First-principles data

Q: What does HSE06 on r2SCAN geometries give for an O atom (bonded to 1 In, 1 Ga and 2 Zn at 1.84 to 2.25 Å) in InGaZnO4 (amorphous, low density, 4.75 g/cm³) (defect-free, quenched sample 6) (remark: such values missed their lab check; a learned potential made the glass)?
A: The ¹⁷O quadrupole coupling C_Q (eQV_zz/h) is -2.82 MHz.